Computed values

Q: What does HSE give for the (001) Nb1 Ti2 surface (I4/mmm) (slab thickness = 17.5 Å)?
A: The calculated electronic band gap is 0.00 eV.
Experiment gives bulk Nb1 Ti2 (phase not stated) a band gap of 0 eV (a metal, no gap).

Task: estimate the HSE result for O_F in Cl2 F1 Rb1 (Cm) (1-in-9 replacement).
Answer: substitutional energy 2.77 eV

Task: estimate the r2SCAN+D3(BJ) result for the (110) Ir2 La4 Rh1 surface (C2/m) (slab thickness = 12.2 Å).
Answer: WF 2.55 eV

Task: estimate the r²SCAN result for the (001) surface of Au2Cu13 (P-1) (11.0 Å film).
Answer: average nearest-neighbour interatomic distance 2.470 Å, height difference between the highest and lowest nuclei in the film 9.606 Å and minimum distance between any two atoms 2.395 Å

Q: What does HSE give for Si substituting for Sb (site 1 of 4) in In2Al5Sb7 (Imm2) (1 in 14)?
A: The calculated maximum gap around the Fermi energy is 1.187 eV and the calculated E_LUMO − E_HOMO is 0.000 eV.

Q: What does HSE give for the (001) O6 Ta2 W1 surface (P42/mnm) (slab thickness = 16.9 Å) (remark: doubtful: it includes the strain energy of another functional's geometry)?
A: The surface energy σ is 1.88 J m⁻².

Q: What does GAM give for the (110) Ge1 Ni1 V1 surface (Pnma) (slab thickness = 9.3 Å)?
A: The WF is 4.12 eV.

Q: What does HSE give for the (100) surface of HfO2 (Pmn21) (8.5 Å film)?
A: The ionization potential is 6.16 eV.

Q: What does mBEEF give for the (110) surface of Pb4SnS5 (C2/m) (7.8 Å film) (remark: doubtful: it includes the strain energy of another functional's geometry)?
A: The surface energy σ is 0.27 J m⁻².

Q: What does HSE give for V_Lu^{0} in B2 C1 Lu1 (Pbam) (32-atom host supercell)?
A: The N(E) within ~0.4 eV of E_F is 0.138 states/eV per atom.

Q: What does HISS give for the (110) surface of ScInZnSe3 (Cmcm) (11.2 Å film)?
A: The ionization potential is 5.84 eV.

Q: What does MACE-MPA-0 (machine-learned potential) give for Sn_As (site 3 of 3) in Al6 As3 P2 Sb1 (P3m1) (1-in-9 replacement)?
A: The substitutional energy is 1.77 eV.

Task: estimate the r2SCAN+D4 result for a nanosheet of AlPS4 (aluminum thiophosphate) (C2/m) (3-layer stack).
Answer: electron affinity 3.86 eV

Task: estimate the r²SCAN result for a neutral Nb vacancy (14-fold site) in Nb8Mn (I4/mmm) (27-atom cell).
Answer: average outward displacement of the defect's nearest neighbors -0.032 Å and maximum displacement of a host atom from its unrelaxed position 0.168 Å

Q: What does r²SCAN give for Ag_Au (site 1 of 3) in Au4 Ca3 (R-3) (1-in-16 replacement)?
A: The lattice constant a is 13.81 Å, the lattice parameter c is 5.886 Å, the average of the 8 shortest interatomic distances from the doping site is 2.988 Å and the ΔV_atom/V_atom is -0.167 %.

Q: What does r²SCAN give for Si_P (site 3 of 4) in ordered In0.625Ga0.375P0.5As0.5 (R3m) (1-in-12 replacement)?
A: The lattice constant a is 4.129 Å, the lattice parameter c is 81.48 Å, the average of the 4 shortest interatomic distances from the doping site is 2.498 Å and the ΔV_atom/V_atom is 0.337 %.

Task: estimate the evGW0@r2SCAN result for the (110) rocksalt lithium iodide surface (slab thickness = 6.3 Å).
Answer: calculated electronic band gap 6.17 eV
In experiments on bulk LiI (Fm-3m), the band gap is 5.9 eV.

Task: estimate the PET-OMAD-S (machine-learned potential) result for Se6 Sn5 (C2/m).
Answer: bulk modulus B_0 37 GPa

Task: estimate the GGA-PBEsol result for Co2VGe2 (I4/mmm).
Answer: average volume per atom 13.2 Å³/atom

Q: What does HSE give for Hf_Ti (13-fold site) in Ir1 Ti4 Zr1 (C2/m) (1-in-24 replacement)?
A: The N(E) within ~0.4 eV of E_F is 0.614 states/eV per atom.

Q: What does GGA-PBEsol give for S_Se^{0} (site 3 of 5) in Pb5 S1 Se5 Sn1 (P1) (36-atom cell, μ_i = μ_i(pure element))?
A: The energy of formation is 0.00 eV.

Q: What does LDA give for the (001) surface of Bi2Te2Se (P21/m) (11.9 Å film) (remark: doubtful: it includes the strain energy of another functional's geometry)?
A: The surface energy σ is 0.43 J m⁻².

Q: What does BEEF-vdW give for Ag_Cu in Al7 Cu2 Hf3 (C2/m) (1-in-6 replacement) (remark: doubtful: it includes the strain energy of another functional's geometry)?
A: The substitutional energy is 0.81 eV.

Q: What does HISS+SOC give for the (010) Ba2 Bi1 K1 O5 surface (Immm) (slab thickness = 12.9 Å)?
A: The calculated electronic band gap is 3.10 eV.